Calculated properties

CoNi2PdGe2Si2 (Pm) by RPBE (remark: doubtful: it includes the strain energy of another functional's geometry) → CoNi₃Ge₂Si₂–CoPd₃Ge₂Si₂ mixing energy (Pm endmembers as reference) 13.19 meV/atom